With r2SCAN+rVV10, we obtain for the band of the bend of OH bonded to two Al (mixed with the rock of CH3 bonded to Si; the lower in wavenumber of 2 such; 2 modes per cell) at the reacting site after the step O-H* + SiMe2(NMe2)2 → O-SiMe2(NMe2)* + HNMe2 on hydroxylated α-Al2O3(0001) (15.3 bridging OH/nm²) (1.4 nm² cell) (remark: such values missed their lab check in r2SCAN+rVV10; the product may have lower forms; less sure, as it couples to atoms that were held) an intensity-weighted ⟨ν̃_harm⟩ of 851 cm-1 and a harmonic vibrational frequency upon H-to-D isotopic substitution of 674 cm-1.
With rev-vdW-DF2, we obtain for CH2CCH* on Co/Si-terminated CoSi2(110) (remark: this method missed its lab check) an E_f (vs. CH4(g), H2(g)) of 3.12 eV.
Calculations on the etch step *WO2F + *F → WO2F2(g) (the W is an adatom, and takes F from the terrace) on W(110) with 8.0×10¹⁴ cm⁻² F adsorbed on the terrace (1.13 nm² cell) with rev-vdW-DF2//r2SCAN+rVV10 (remark: not checked against measurements; the saddle may be that of another motion) yield an activation barrier relative to the initial state of 0.23 eV, a reverse activation barrier relative to the adsorbed products of 0.09 eV and a largest cumulative energy rise from any state to a later one on the reaction and desorption pathway of 3.27 eV.
Calculations on a Ga atom (bonded to 4 O; 3.74 Å from the defect) at interstitial H (charge -1; as a hydroxyl; nearest metals Ga at 2.6 Å, Ga at 2.6 Å, Zn at 3.1 Å, Zn at 3.1 Å and Zn at 3.2 Å) in a-InGaZnO4 obtained at a quenching rate of 3 K ps⁻¹ with LAK on r2SCAN geometries (remark: such values missed their lab check; a learned potential made the glass; metals trap two of the electrons, and in HSE06 such forms are almost never as stable as charge +1; includes a lasting rearrangement of the glass) yield a C_Q(⁷¹Ga) of 11.9 MHz.
Calculations on the etch step (*O)SiF3 + HF(g) → *OH + SiF4(g) (HF breaking the last Si-O back bond; once the site has reacted with 2 HF) on fluorine-covered α-cristobalite SiO2(101) at 4.9 F atoms/nm² (1.63 nm² cell) with HSE06-D3(BJ)//r2SCAN+rVV10 yield a theoretical HOMO–LUMO gap of the thin slab before the step, including surface states of 8.10 eV, a HOMO level of the slab before the etch step (E_vac = 0) of -10.12 eV, an energy of the lowest unoccupied state of the initial slab, referenced to vacuum of -2.02 eV, a theoretical electronic gap of the thin slab model at the TS geometry, counting surface states of 8.06 eV, a theoretical thin-slab E_gap incl. surface states after reaction and desorption of any volatile product of 8.00 eV and an E_HOMO − E_vac of the slab (after the step, any gaseous product desorbed) of -10.08 eV.
With r2SCAN on r2SCAN+rVV10 geometries, we obtain for an unsupported (100) nanosheet comprising 8 cationic layers of t-HfO2 (P42/nmc) (indexed on a 3.6 × 3.6 × 5.2 Å cell, with 1 × (O replaced by 2 Cl) on each face per 37 Å² cell) (remark: not checked against measurements; it may have no barrier to the lower form; rough, as the bare film leaves this phase; only metastable) a reaction energy ΔE_r of the pristine film with HCl, releasing H2O, per O replaced by 2 Cl (negative if favourable) of -1.792 eV.
Calculations on the gas-phase dissociative ionization e⁻ + AlMe3(PMe3) → AlMe3⁺ + PMe3 + 2 e⁻ with ωB97M-V//ωB97X-D3(BJ) (remark: not checked against measurements) yield a 0 K thermochemical threshold energy of 9.76 eV.
Calculations on the aqueous cleavage of the Hf-N bond of Hf(NH2)3-NHHf(NH2)3 (a cluster model of a nitrogen-rich nitride of Hf) by HF (3 further explicit waters, etchant at 1 mol/L, a path on which the metal first binds the new group) with ωB97M-V/SMD//B3LYP-D4 (remark: this method missed its lab check; the metal has fewer neighbors than in many solids, so may react far more easily than its film; the metal may hold too few waters; ωB97M-V's barriers on metals are below measured ones; forms with a further bridge, which can be much lower, were left out) yield a largest free energy barrier at 25 °C measured from the reactants or any preceding on- or off-pathway minimum of 48.2 kJ mol⁻¹ and a log10(k_Eyring/s⁻¹) per bond at 25 °C with 1 mol/L etchant of 4.3.
With RPBE on rescaled r2SCAN geometries, we obtain for the O-O pair (interstitial O) in Co (space group Fm-3m) (108-site supercell, 3.66 Å apart, sharing 1 host neighbour, each O beside 6 Co) (remark: not checked against measurements) an E_b (positive if bound) of -0.100 eV.
Calculations on tricarbonyl(trimethylenemethane)ruthenium adsorbed on a-Si3N4 with 4.3 NH2/nm² and 4.3 NH/nm² (1.16 nm² cell) with r2SCAN+rVV10 (remark: one patch of a glass that a learned potential made; the slab has a lower form) yield a shortest H–N distance between the molecule and the surface (H in the molecule, N in the surface) of 2.42 Å and a net Bader charge of the adsorbed molecule of -0.03 e.
With rev-vdW-DF2, we obtain for a substitutional silver impurity on a host site 0.8 Å below the stepped (10-15) face of ruthenium (remark: this method missed its lab check on pure metals) an Ag_Ru defect formation energy with chemical potentials from solid Ag and solid Ru of 0.40 eV and a segregation energy E_seg with respect to the same type of site at a depth of 3.9 Å (negative if this site is favoured) of -1.28 eV.
Calculations on C6H6 adsorbed on Mo(321) (1.11 nm² cell) with rev-vdW-DF2 yield a φ (coverage 0.9 nm⁻²) of 3.94 eV, a Bader net charge per adsorbed species (mean) at 0.9/nm² of -1.07 e, a φ (coverage 1.8 nm⁻²) of 3.62 eV, a Bader net charge per adsorbed species (mean) at 1.8/nm² of -1.06 e, a φ (coverage 2.7 nm⁻²) of 3.61 eV and a Bader net charge per adsorbed species (mean) at 2.7/nm² of -0.94 e.
Calculations on a Zn atom (with a share of the trapped electrons; neighbours O at 2.01, 2.02 and 2.04 Å; nearest metal Zn at 2.55 Å; 1.87 Å from the defect) at an O vacancy (charge 0; the missing O was bonded to 4 Zn; nearest metals Zn at 1.7 Å, Zn at 1.9 Å, Zn at 1.9 Å, Zn at 3.0 Å and In at 3.4 Å) in amorphous In-Ga-Zn oxide (In:Ga:Zn = 1:1:4) with r2SCAN ΔSCF (remark: not checked against measurements; a learned potential made the glass) yield a ΔBE(Zn 2p) relative to the Zn mean in the defect-free film of -0.11 eV.
With ωB97M-V//ωB97X-D3(BJ), we obtain for the gas-phase dissociative electron attachment e⁻ + Zr(NMe2) → Zr⁻ + NMe2 (remark: not checked against measurements; a ground state's spin is unsure; an atom's spin-orbit lowering may be too small) a 0 K thermochemical threshold energy of 3.13 eV.
Calculations on an O atom (bonded to 1 H at 0.99 Å, 2 Zn at 2.03 to 2.06 Å and 1 In at 2.23 Å; bonded to the added H; 3.0 Å into the amorphous InGaZnO4 from the interface) at interstitial H (charge +1; 2.2 Å into the amorphous InGaZnO4 from the interface) in a stack of a-Al2O3-coated a-InGaZnO4 with HSE06 ΔSCF (remark: atoms' shifts narrowly missed their lab check; one small model of the interface; includes a wider rearrangement of the stack) yield an O 1s BE shift (reference: mean peak position inside the amorphous InGaZnO4, defect absent) of 1.89 eV.
Calculations on the reaction Si-H* + SiH4 → Si-SiH3* + H2 on H-passivated Si(100)-2×1 with each dimer atom bonded to one H (1.18 nm² cell) with ωB97M-V//r2SCAN+rVV10 (remark: r2SCAN+rVV10 missed its lab check on barriers) yield a surface reaction barrier starting from the adsorbed state of 2.86 eV and a TS energy relative to separated reactants of 2.59 eV.
With ωB97M-V//ωB97X-D3(BJ), we obtain for the gas-phase reaction Si(CH3)3(OCH3) + SiF(OSiH3)3 → SiF(CH3)3 + Si(OCH3)(OSiH3)3 (second reactant: a molecular model of a fluoride; surface modeled: silica) an Eckart tunneling correction factor for the highest transition state at 100 °C of 1, an Eckart tunneling correction factor for the highest transition state at 200 °C of 1, an Eckart tunneling correction factor for the highest transition state at 300 °C of 1 and an Eckart tunneling correction factor for the highest transition state at 400 °C of 1.
Calculations on the gas-phase reaction [Nb(OH)5]2 → 2 Nb(OH)5 with CCSD(T)//PBE0-D3(BJ) (remark: not checked against measurements) yield a dissociation enthalpy (T = 298 K) of 154.0 kJ mol⁻¹.
Calculations on an O atom (neighbours Ga at 1.86 Å (which has 3 O), In at 2.10 Å (5 O), In at 2.32 Å (5 O), In at 2.54 Å (6 O); 2.24 Å from the defect) at an O vacancy (charge +1; the missing O was bonded to 2 In and 1 Ga; nearest metals Ga at 1.7 Å, In at 2.0 Å, In at 2.1 Å, In at 3.1 Å and Ga at 3.2 Å) in amorphous mixed oxide of indium, gallium and zinc in the atomic proportions 4:2:3 with LAK on r2SCAN geometries (remark: not checked against measurements; a learned potential made the glass; this form is never the stable one in HSE06) yield an isotropic hyperfine interaction constant of the ¹⁷O nucleus of -69.9 MHz, a principal ¹⁷O HFCC (smallest in magnitude) of -60.7 MHz, a principal ¹⁷O hyperfine coupling constant of intermediate magnitude of -61.0 MHz and a largest-magnitude principal value of the ¹⁷O hyperfine tensor of -88.1 MHz.
Calculations on the α-PbO2 phase of TiO2 with 2 La substituting for Ti and 2 F for O per 8-formula-unit cell (lowest arrangement found, stress-free) with DFT-PBEsol (remark: the same calculation in r2SCAN+rVV10 missed its lab check; the rutile cell is partly reconstructed; the α-PbO2-type cell is partly reconstructed; these methods wrongly put other TiO2 phases below rutile; the α-PbO2-type cell's phonons weren't tested) yield a relative energy (rutile = 0) of -170.4 meV per formula unit.
Calculations on the gas-phase protolysis Ru(C2H5)Cp(CO)2 + N2H4 → Ru(NH2NH)(C2H5)(CO)2 + CpH with PBE0-D3(BJ)//ωB97X-D3(BJ) (remark: the same calculation in ωB97M-V missed its lab check on activation energies; the saddle lies below the separated products; part of the path wasn't followed, so the barrier may be higher) yield an enthalpy of the singlet transition state relative to the separated reactants at 298 K of 86.5 kJ mol⁻¹.
Calculations on a single gas-phase pair of neutral Rb and Y atoms (lowest electronic state found) with scalar-relativistic r2SCAN yield an energy spacing of the two most stable electronic configurations identified at an interatomic distance of 1.1 Å of 0.07 eV, an energy spacing of the two most stable electronic configurations identified at an interatomic distance of 1.2 Å of 0.35 eV, an energy spacing of the two most stable electronic configurations identified at an interatomic distance of 1.3 Å of 0.64 eV, an energy spacing of the two most stable electronic configurations identified at an interatomic distance of 1.4 Å of 0.43 eV, an energy spacing of the two most stable electronic configurations identified at an interatomic distance of 1.5 Å of 0.16 eV and an energy spacing of the two most stable electronic configurations identified at an interatomic distance of 1.6 Å of 0.02 eV.
With binary-encounter-Bethe (BEB) theory on Hartree-Fock orbitals with an ωB97M-V threshold, we obtain for gaseous Ga(NH2)3 (name: triamidogallium) (remark: not checked against measurements) a total electron ionization (EI) cross-section maximum of 10.4 Å² and an E(σ_max) for electron-impact ionization of 81 eV.
With LDA on r2SCAN+rVV10 geometries, we obtain for a free-standing (101) film of 6 cation layers cut from tetragonal (P42/nmc) HfO2 (indexed on a 3.6 × 3.6 × 5.2 Å cell, bare, doped with 1 Ti for Hf per 45 Å² cell, dopants in the middle layers) (remark: not checked against measurements) a ΔE_sol (host + rutile TiO2 → doped host + monoclinic HfO2) of 0.193 eV per Ti and an absolute change on doping in the vacuum-level difference between the two faces of 0.01 eV.
Calculations on the reaction Al-N + H2 → Al-H + H-N of one molecule with one Al-N bond in vitreous AlN (at one 2.09 Å bond picked for a low transition state, with the attacked Al bonded to 4 N, and the leaving N to 4 Al at angles of 107°, 107° and 130° to the bond) with r2SCAN on r2SCAN+rVV10 geometries (remark: the same calculation in r2SCAN+rVV10 missed its lab check on reaction energies; a learned potential made the glass; other bonds change too; the search is unsure in glasses with a metal; the molecule falls apart with no barrier) yield a ΔE_rxn (vs. free molecule + empty glass, negative = favourable) of 0.10 eV.
With HSE06 + Boltzmann transport with a constant mean free path, we obtain for AuCd3 (space group No. 185) (r2SCAN structure) (remark: not checked against measurements) an orbital MR (B ⊥ I, Bλ = 100 T nm, three-axis average) of 9.2 %, an orbital MR (B ⊥ I, Bλ = 1000 T nm, three-axis average) of 120 %, a longitudinal Lorentz-force magnetoresistance Δρ/ρ_0 (three-axis mean, B × mean free path = 100 T nm) of 4.7 % and a longitudinal Lorentz-force magnetoresistance Δρ/ρ_0 (three-axis mean, B × mean free path = 1000 T nm) of 44 %.
Calculations on the gas-phase reaction ZrF2(OH)2 → ZrF2(OH) + OH with a collision-limit estimate on CCSD(T)//PBE0-D3(BJ) (remark: not checked against measurements) yield an upper limit of log10 k∞ (k∞ in s⁻¹) at 200 °C of -41.4, an upper limit of log10 k∞ (k∞ in s⁻¹) at 300 °C of -31.2 and an upper limit of log10 k∞ (k∞ in s⁻¹) at 400 °C of -24.1.
With RPBE, we obtain for W at the coincidence interface of Ru(0001) with N-terminated wurtzite AlN(000-1) (one solute atom per 0.76 nm², matched at 4:3 surface cells, rotated by 30°, AlN strained by 0.5% and 0.5%) (remark: not checked against measurements; an idealized interface, with no sites tried inside the AlN) an E_seg,min (from a bulk Ru substitutional site, negative if bound) of -0.34 eV.
With r2SCAN with semicore states, we obtain for an In atom (bonded to 5 O at 2.08 to 2.31 Å) in amorphous In-Ga-Zn oxide (In:Ga:Zn = 1:1:2) (defect-free, quenched sample 4) (remark: such values missed their lab check, which had only other elements; a learned potential made the glass) a ¹¹⁵In C_Q of 201 MHz.
Calculations on interstitial hydrogen in a stack of amorphous Al2O3 sandwiched between Mo(110) electrodes (1.3 Å from the electrode's outer plane at interface 1, 8.9×10¹³ per cm²) with DFT-HSE06 (remark: one site in one model; not checked against measurements) yield a defect formation energy, E_F set by the metal electrode, μ from the total energy of the H2 molecule of -0.66 eV.
With PW6B95-D3(BJ)//ωB97X-D3(BJ), we obtain for the ligand-exchange pathway from RhCl(PF3)2 + SiH2Cl2 to RhH(PF3)2 + SiHCl3 in the gas phase (remark: not checked against measurements) a 298 K enthalpy of the transition structure for elementary step 2 of 2 on the singlet PES relative to infinitely separated reactants of -55.6 kJ mol⁻¹.
With ωB97X-D3(BJ), we obtain for gaseous SiF4(PMe3)⁺ (doublet, in loosely held pieces, cation of: tetrafluoro(trimethylphosphine)silicon) a distance between the closest pair of silicon and fluorine atoms of 1.557 Å and a Si–P interatomic distance of 3.916 Å.